DFT results

According to DFT-r2SCAN, F at the coincidence interface of Mo(110) with O-terminated α-quartz SiO2(0001) (most stable site, one solute atom per 1.19 nm², matched at 17:6 surface cells, rotated by 4.7°, SiO2 strained by -0.9% and -4.3%) (remark: an idealized interface, with no sites tried inside the SiO2; the partner has distorted) has a nearest Mo neighbour distance from the F solute of 2.16 Å, a nearest O neighbour distance from the F solute of 2.63 Å, an atoms-in-molecules (AIM) charge of the F solute atom of -0.72 e and a Voronoi atomic volume of segregated F of 14.8 Å3.